First-principles data

Calculations on Ag2V3S6Te (P-62m) (+2.4% uniaxial strain along [1-100]) with MS2 yield an electronic DOS in a window of about ±0.4 eV centered on the Fermi energy of 0.462 states/eV per atom.